Computed values

DFT (LDA) run on zinc bismuth fluoride (ZnBi₂F₁₂), neutral F vacancy (site 1 of 6) in a sheet, supercell size: 30 atoms (remark: doubtful) finished: net magnetic moment of the simulation cell (spin only) = 0.495 μ_B, maximum site-projected spin moment = 0.138 μ_B